Crystal, System, Theory, Remark, Result
bare a-InGaZnO4 modified by 2:1 F-for-O replacement (3.4/nm²), "recoil ejection of ZnF from the surface, kick along the outward normal to the group ZnF as a whole with ligands that it shared with its neighbours, which has 2 Zn-O, 2 Zn-F and 1 F-Ga bonds to the surface and whose Zn lies 1.20 Å below the highest atom, 1.16 nm² cell at 0 K, one trajectory after a recoil of 7.585 eV, the departing fragment being the kicked atoms with any ligands that hung on them, less any that have broken away", r2SCAN molecular dynamics, "may be off, as the trajectory didn't conserve energy well; a learned potential made the glass", force pulling the departing fragment back (at 14.04 fs) 4.03 eV/Å; force pulling the departing fragment back (at 28.33 fs) 2.61 eV/Å; force pulling the departing fragment back (at 44.14 fs) 2.10 eV/Å; force pulling the departing fragment back (at 64.76 fs) 1.75 eV/Å; force pulling the departing fragment back (at 88.76 fs) 1.11 eV/Å; force pulling the departing fragment back (at 115.76 fs) 1.63 eV/Å
clean m-HfO2(-111), "recoil ejection of Hf from the surface, kick 50° from the outward normal at a random open azimuth to the Hf atom, which has 6 Hf-O bonds to the surface and lies 0.91 Å below the highest atom, 1.31 nm² cell at 0 K, one trajectory after a recoil of 37.87 eV, the departing fragment being the kicked atoms with any ligands that hung on them, less any that have broken away", r2SCAN molecular dynamics, -, force pulling the departing fragment back (at 12.81 fs) 3.63 eV/Å; force pulling the departing fragment back (at 25.45 fs) 3.28 eV/Å; force pulling the departing fragment back (at 39.56 fs) 4.90 eV/Å; force pulling the departing fragment back (at 55.5 fs) 4.12 eV/Å; force pulling the departing fragment back (at 73.73 fs) 0.48 eV/Å; force pulling the departing fragment back (at 91.53 fs) 3.08 eV/Å
"Cl/Si(100)-(2×1) (two Cl per dimer, one on each atom)", "recoil ejection of SiCl from the surface, kick 50° from the outward normal at a random open azimuth to the group SiCl as a whole, which has 3 Si-Si bonds to the surface and whose Si lies 1.94 Å below the highest atom, 1.18 nm² cell at 0 K, one trajectory after a recoil of 8.587 eV, the departing fragment being the kicked atoms with any ligands that hung on them, less any that have broken away", r2SCAN molecular dynamics, "may be off, as the trajectory didn't conserve energy well", force pulling the departing fragment back (at 589.18 fs) 0.75 eV/Å
restructured form of amorphous Al2O3 with F, "recoil ejection of AlF from the surface, AlF (bridging ligands included) given a 21.05 eV kick normal to and out of the surface, 4 Al-O, 1 Al-F and 1 F-Al bonds to the surface, Al lying 2.99 Å below the top atom, 1.11 nm² lateral cell, 0 K, one MD run, desorbing fragment = kicked atoms with retained ligands, minus any that broke loose", r2SCAN molecular dynamics, a learned potential made the glass, force pulling the departing fragment back (at 5.82 fs) 5.45 eV/Å; force pulling the departing fragment back (at 12.01 fs) 6.22 eV/Å; force pulling the departing fragment back (at 17.57 fs) 6.23 eV/Å; force pulling the departing fragment back (at 24.92 fs) 6.01 eV/Å; force pulling the departing fragment back (at 33.44 fs) 5.59 eV/Å; force pulling the departing fragment back (at 44.22 fs) 4.57 eV/Å
"Si0.5Ge0.5(100)-(2×1), with one H on each dimer atom, then modified (H replaced by F: 6.5 per nm²)", "recoil ejection of F from the surface, kick along the outward normal to the F atom, which has 1 F-Si bond to the surface and is outermost, 1.22 nm² cell at 0 K, one trajectory after a recoil of 4.745 eV, the departing fragment being the kicked atoms with any ligands that hung on them, less any that have broken away", r2SCAN molecular dynamics, "may be off, as the trajectory didn't conserve energy well", force pulling the departing fragment back (at 8.13 fs) 3.83 eV/Å; force pulling the departing fragment back (at 18.5 fs) 4.32 eV/Å; force pulling the departing fragment back (at 51.68 fs) -0.16 eV/Å; force pulling the departing fragment back (at 102.69 fs) 3.15 eV/Å
β-Si3N4(0001) with 6.0 nm⁻² surface Si–H species and 6.0 nm⁻² NH, "recoil ejection of SiH from the surface, 19.9 eV kick of the SiH group as a whole away from the surface along its normal, attached through 3 Si-N bonds, Si 1.16 Å below the topmost atom, 1.50 nm² cell at 0 K, one trajectory, fragment = kicked atoms with any co-departing ligands, minus dropped ones", r2SCAN molecular dynamics, "may be off, as the trajectory didn't conserve energy well", force pulling the departing fragment back (at 225.44 fs) 2.19 eV/Å; force pulling the departing fragment back (at 270.78 fs) -2.31 eV/Å; force pulling the departing fragment back (at 409.26 fs) -3.61 eV/Å